[r²SCAN+rVV10 with HSE06 band edges] Fm-3m Ag(111) on Pnma Ca2Si(011), fit 2 (remark: this method failed a lab check: a barrier's change between two metals on one substrate): n-SBH = 0.518 eV, p-SBH = 0.159 eV
[r²SCAN+rVV10 with HSE06 band edges] TaN(11-20) [P-6m2]/ScAl3C3(0001) interface (remark: this method failed a lab check: a barrier's change between two metals on one substrate): n-SBH = 0.660 eV, p-SBH = 0.0696 eV
[r²SCAN with hybrid band edges] amorphous Y0.9In0.1O1.5 on 4H-SiC (remark: a learned potential made the glass; this method failed a lab check: barrier for electrons): ΔEc (Y0.9In0.1O1.5 minus 4H-SiC) = 0.0270 eV
[r²SCAN+rVV10 with HSE06 band edges] Fm-3m LaH2(110) on F-43m AlAs(110) (remark: this method failed a lab check: a barrier's change between two metals on one substrate): n-SBH = 0.221 eV, p-SBH = 1.76 eV